DFT results

r²SCAN+rVV10 run on CoSbS4 (C2/m), fixed CoAsS4 cell (remark: without LO-TO splitting) finished: highest optical phonon frequency at Γ = 411 cm^-1
BEEF-vdW run on CoZr2 (I4/mcm) (remark: without LO-TO splitting) finished: highest optical phonon frequency at Γ = 197 cm^-1
PET-MAD-S 1.6 (machine-learned potential) run on TiLi3NaS4 (P-43m) (remark: without LO-TO splitting) finished: highest optical phonon frequency at Γ = 487 cm^-1
r2SCAN run on RuInNaH6 (P312) (remark: without LO-TO splitting) finished: highest optical phonon frequency at Γ = 1960 cm^-1
PBEsol run on Ruddlesden-Popper SnBa2O4 (remark: without LO-TO splitting) finished: highest optical phonon frequency at Γ = 605 cm^-1
r2SCAN run on CoRu4Mo (R3) (remark: without LO-TO splitting) finished: highest optical phonon frequency at Γ = 243 cm^-1
PET-OMat-S (machine-learned potential) run on NbV2 (Fd-3m) (remark: without LO-TO splitting) finished: highest optical phonon frequency at Γ = 342 cm^-1
WC run on Ru2CaSb2 (I4/mmm) (remark: without LO-TO splitting) finished: highest optical phonon frequency at Γ = 254 cm^-1
r2SCAN run on AuAg2Nb (I4/mmm) (remark: without LO-TO splitting) finished: highest optical phonon frequency at Γ = 199 cm^-1
HSE06 run on BiTa2K3O9 (P-3m1), (0001) in-plane biaxial strain of +2.25% (remark: without LO-TO splitting) finished: highest optical phonon frequency at Γ = 854 cm^-1
r2SCAN run on Sn2PbZnTe4 (P2/m) (remark: without LO-TO splitting) finished: highest optical phonon frequency at Γ = 123 cm^-1
PET-OMAD-S+D3(BJ) (machine-learned potential) run on RbIBr2 (R-3m) (remark: without LO-TO splitting) finished: highest optical phonon frequency at Γ = 175 cm^-1
HSE06 run on V3MoN4 (P-6m2) (remark: without LO-TO splitting) finished: highest optical phonon frequency at Γ = 706 cm^-1
PBEsol run on Hg2GeTe4 (I-4) (remark: without LO-TO splitting) finished: highest optical phonon frequency at Γ = 226 cm^-1
r2SCAN run on Mg2Ti3 (R-3m), (0001) in-plane biaxial strain of -0.8% (remark: without LO-TO splitting) finished: highest optical phonon frequency at Γ = 305 cm^-1
PBEsol run on Heusler SnPd2Lu, +0.75% shear deformation between [001] and [110] (remark: without LO-TO splitting) finished: highest optical phonon frequency at Γ = 140 cm^-1
r2SCAN run on tetragonal WO3 (P4/nmm), +1.5% shear deformation between [001] and [110] (remark: without LO-TO splitting) finished: highest optical phonon frequency at Γ = 1055 cm^-1
r2SCAN run on BiTlS2 (R3m), fixed TlBiSe2 cell (remark: without LO-TO splitting) finished: highest optical phonon frequency at Γ = 229 cm^-1
r2SCAN run on Fe3GaAl2 (P4/mmm), -3.6% biaxial strain in the (001) plane, other dimensions held (remark: doubtful: it relaxed to a cell whose proportions differ from the given one's by over 8%; without LO-TO splitting) finished: highest optical phonon frequency at Γ = 421 cm^-1
optB86b-vdW run on gamma′-AlNi3, uniaxial strain ε = +2% along [001] (remark: without LO-TO splitting) finished: highest optical phonon frequency at Γ = 333 cm^-1
r2SCAN run on InAlPSb (Pmm2) (remark: without LO-TO splitting) finished: highest optical phonon frequency at Γ = 381 cm^-1
r2SCAN run on Al2GaP2Sb (I-4m2) (remark: without LO-TO splitting) finished: highest optical phonon frequency at Γ = 423 cm^-1
PBEsol run on NiFeRe (P3m1) (remark: not the ground state; without LO-TO splitting) finished: highest optical phonon frequency at Γ = 267 cm^-1
PET-OMat-S (machine-learned potential) run on Mg2Sc2MoWO8 (C2/m), +1.5% uniaxial strain along [010], other dimensions held (remark: not the ground state; doubtful: it relaxed to a cell whose proportions differ from the given one's by over 8%; without LO-TO splitting) finished: highest optical phonon frequency at Γ = 577 cm^-1